Au₅In₂Sn₂ intermetallic in #164 (P = 1 GPa) was studied in DFT (PBEsol), where its cell parameter a equals 4.315 Å, its mass density equals 12.74 g/cm3, its mean nearest-neighbour distance equals 2.800 Å, its shortest bond length from Au to its first coordination sphere equals 2.745 Å and its relative volume change equals -1.561 %.